When NbSi<sub>5</sub>C<sub>6</sub> (P3m1) is calculated with GFN1-xTB (tight binding), the average DOS within approximately ±0.4 eV of the Fermi level is 0.306 states/eV per atom.
When β-NaFeO2-type ZnGeN<sub>2</sub> (+2% [100] uniaxial strain) is calculated with SG4, the theoretical band-gap energy is 1.79 eV. In experiments on unstrained ZnGeN2 (orthorhombic, Pna21), the band gap is 3.3 eV.
We ran HSEsol on CsInO<sub>2</sub> (R-3m) and found that its theoretical band-gap energy is 3.51 eV.
We ran DD-r2SCANH on CuGaCl<sub>4</sub> (I-4) (+1% (001) biaxial strain) and found that its theoretical band-gap energy is 5.65 eV.